LAK on r2SCAN geometries run on amorphous In-Zn mixed oxide with a molar In-to-Zn ratio of 1:3, O atom (bonded to 4 Zn; 2.90 Å from the defect) at an O vacancy (charge 0; the missing O was bonded to 1 In and 3 Zn; nearest metals Zn at 1.6 Å, Zn at 1.8 Å, Zn at 1.8 Å, In at 2.6 Å and Zn at 3.1 Å) (remark: such values missed their lab check; a learned potential made the glass) finished: ¹⁷O quadrupolar coupling constant C_Q = 0.89 MHz
r2SCAN run on HfO₂ (hafnia) (Pca2₁), titanium on the hafnium site complexed with a hydrogen interstitial defect (Ti_Hf–Hᵢ), charge +1, C1 symmetry, local vibrational mode: the 2nd highest of 3, a bend or wag of H across its bond to O finished: ¹⁶O → ¹⁸O isotope shift of the harmonic frequency for an O atom 0.98 Å from the defect H atom = -2.5 cm⁻¹
r2SCAN run on amorphous Ga-Zn mixed oxide with a molar Ga-to-Zn ratio of 1:5, Zn atom (bonded to 4 O; 3.16 Å from the defect) at an O vacancy (charge 0; the missing O was bonded to 4 Zn; nearest metals Zn at 1.6 Å, Zn at 1.7 Å, Zn at 1.9 Å, Zn at 2.4 Å and Zn at 3.1 Å) (remark: not checked against measurements; a learned potential made the glass; with the core hole its sign may differ) finished: initial-state contribution to the Zn 1s binding energy shift from the average over Zn atoms in the defect-free film = -0.64 eV, Zn 1s BE shift (initial state only, same atom, defective minus pristine) = 0.06 eV
optB88-vdW//rev-vdW-DF2 run on the reaction SiCl3* → SiCl2* + Cl* on Si/Ti-terminated Ti5Si3(0001) (remark: the same calculation in rev-vdW-DF2 missed its lab check; the program warned about an electronic state; the barrier may be too low, as DFT didn't follow the whole path) finished: forward activation barrier from the adsorbed reactant = 0.59 eV